DFT results

the (100) Li₂O₃Zr surface (space group Cmmm, orthorhombic) (thickness t = 8.4 Å) was studied in DFT-LDA, where its ionization energy equals 6.05 eV. Ga(Ge) (site 1 of 6) in Ge₁₁Si (space group C2, monoclinic) (1 in every 44 substituted) was studied in r2SCAN meta-GGA, where its lattice constant a equals 12.64 Å, its lattice constant b equals 5.657 Å, its lattice constant c equals 7.970 Å, its mean distance from the doped site to its 4 nearest neighbours equals 2.435 Å and its change in volume per atom equals -0.020 %. the (100) La₂Pd₂Sn surface (space group P4/mbm, tetragonal) (thickness t = 3.9 Å) was studied in r2SCAN meta-GGA (remark: doubtful), where its density of states within about 0.2 eV of the Fermi level equals 0.886 states/eV per atom. Se₄Sn₃ (space group R3̄m, rhombohedral) was studied in r²SCAN+rVV10, where its density of states within about 0.2 eV of the Fermi level equals 0.395 states/eV per atom. V(Au)⁰ (4-fold site) in Au₂Ga₂Sr (space group P4/nmm, tetragonal) (30 atoms per supercell, pure elements as reference) was studied in BEEF-vdW (remark: doubtful: it includes the strain energy of another functional's geometry), where its formation energy equals 0.81 eV. Within r2SCAN meta-GGA, W(Nb) (site 1 of 4) in Nb₇Ta₂ (space group C2/m, monoclinic) (1 in every 28 substituted) is found to have a density of states within about 0.4 eV of the Fermi level of 1.307 states/eV per atom. Within GGA-PBEsol, V(Ba)⁰ in BaCu₂Sb₂ (space group P4/nmm, tetragonal) (simulation box of 30 atoms) is found to have a density of states within about 0.4 eV of the Fermi level of 0.369 states/eV per atom. V(Ga)⁰ (next to 2 Ga and 6 Mn) in Ga₅Mn₆ (space group P6₃/mmc, hexagonal) (simulation box of 44 atoms) was studied in GGA-PBEsol, where its density of states within about 0.4 eV of the Fermi level equals 0.765 states/eV per atom, its spin polarisation near the Fermi level equals 16.63 % and its largest spin moment on one atom equals 2.478 μB.